First-principles data

rutile-phase TiO₂ containing 2 Sc and 2 Ta in place of Ti atoms per 8 formula units, lowest arrangement found, stress-free, space group Imma by r2SCAN+rVV10 (remark: not checked against measurements) => maximum oxygen offset with respect to its site in the ideal structure 0.09 Å
hydroxylated monoclinic HfO2(-111), with 2.3 terminal OH and 2.3 bridging OH per nm², N atom (in C6H18N3Zr; bonded to 2 C and Zr, and to Hf of the surface; one of 2 alike) of reacted Zr(NMe2)4 (split into C6H18N3Zr (on Hf and O) and C2H7N (with H from the slab, with no bond to the surface)), coverage 0.76 per nm² by r2SCAN on r2SCAN+rVV10 geometries (remark: other products may be lower) => Bader charge on N in the ground state -1.31 e, N Bader charge (core-hole state, incl. hole charge) -1.22 e, change in adsorbate Bader electron population from the ground state to the core-hole state (overestimates electron transfer) 0.22, range of initial-state N 1s core-level shifts among like atoms (max − min) 0.17 eV
the aqueous cleavage of the Si-Si bond of Si(SiH3)F2-SiH3 (a cluster model of silicon) by OH⁻ with N(CH3)4⁺, 3 further explicit waters, etchant at 1 mol/L, its parts already together, associative path by LC-ωPBE-D3(BJ)/SMD//B3LYP-D4 (remark: this method missed its lab check) => Δ‡G at 25 °C (greatest increase from the reactants or any preceding local minimum) 56.3 kJ mol⁻¹, decadic logarithm of the Eyring–Polanyi rate per bond in s⁻¹ at 25 °C with the pre-formed etchant complex at 1 mol dm⁻³ 2.9
Sb_Ti defect 1.0 Å beneath the Si-terminated (111) surface of C54-TiSi₂, shortest axis a, longest axis c, antimony relaxes out of the lattice site by RPBE on rescaled rev-vdW-DF2 geometries (remark: the same calculation in rev-vdW-DF2 missed its lab check on pure metals; the clean surface is partly reconstructed) => substitution energy of Sb for Ti (Sb referenced to gas-phase SbH₃ minus 3/2 H₂, Ti to solid Ti) 0.95 eV, energy of the impurity at this site relative to the same kind of site 4.7 Å deep (negative means more stable here) -2.99 eV
bare, unpassivated (101̄0) GaN, C atom (in C5H7O2; bonded to 3 H and C; one of 2 alike) of reacted acetylacetone (enol) (split into C5H7O2 (on Ga) and H (on N)), coverage = 1.01/nm2 by r2SCAN ΔSCF on r2SCAN+rVV10 geometries (remark: its lab check passed, but had no case like this; other products may be lower) => C 1s BE (vs. E_vac of the adsorbate-free surface, one-point calibration to experiment) 290.02 eV
gas-phase dissociative ionization e⁻ + nBuOH → CH2CH2OH + C2H5⁺ + 2 e⁻, parent molecule: 1-butanol by ωB97M-V//ωB97X-D3(BJ) => thermochemical threshold at 0 K 11.73 eV
short-circuited TaC(111)/Pca2_1-ZrO₂(001)/TaC(111) heterostructure with each electrode terminated by its Ta plane, 8 cation planes thick, rock-salt TaC strained to fit the film, abrupt single-domain model, polarization counted from cubic fluorite, at the interface that the polarization points toward by r2SCAN+rVV10 (remark: not checked against measurements) => number of contacts per unit area between film O and electrode Ta atoms 10.0 per nm², d_min(O_film–Ta_electrode) 2.08 Å, average O(film)–Ta(electrode) bond length 2.19 Å, number of contacts per unit area between film Zr and electrode Ta atoms 30.0 per nm², d_min(Zr_film–Ta_electrode) 2.93 Å, average Zr(film)–Ta(electrode) bond length 3.40 Å
Cu in place of one Ni atom 3.8 Å below the Ni-terminated δ-Ni2Si(100) surface, axes b < a < c by r2SCAN+rVV10 on rescaled rev-vdW-DF2 geometries (remark: the same calculation in rev-vdW-DF2 missed its lab check on pure metals; the clean slab may be magnetic) => Cu-for-Ni substitutional energy E_subst (reference states: pure solid Cu, pure ferromagnetic solid Ni) 0.82 eV
SiMe3(NHSiMe3) adsorbed on α-cristobalite SiO2(101) with 2.4 OSiMe3 and 2.4 OH per nm², molecular adsorbate, areal density 0.61 nm⁻² by r2SCAN+rVV10 (remark: one of several forms of this termination) => closest-contact distance between adsorbate H and surface H atoms not bonded to each other 2.28 Å
β-Si3N4 (P63/m), Ag on Si's site, in its lowest form at each charge by HSE06 (remark: not checked against measurements) => relaxation volume for q = -1, EF at the VBM 12.7 Å^3, V_rel (q = -1, EF = CBM) 10.4 Å^3
C interstitial at the 61.9° Σ17 (1 5̄ 5)/(7̄ 1̄ 1) asymmetric GB of CaF2-type CoSi₂, MLIP stability rank 97/107 (rank 1 most stable), solute coverage 0.99 atoms/nm² by RPBE (remark: not checked against measurements) => energy change on segregation from the most stable site in bulk CoSi₂ (negative for binding) 0.93 eV
monoclinic HfO2(001) on amorphous SiO2, O atom (bonded to 4 Hf at 2.15 to 2.32 Å; 5.4 Å into the monoclinic HfO2 from the interface) in a stack by r2SCAN ΔSCF on HSE06 geometries (remark: atoms' shifts narrowly missed their lab check; one small model of the interface) => O 1s core-level shift relative to the mean binding energy inside the monoclinic HfO₂ 0.28 eV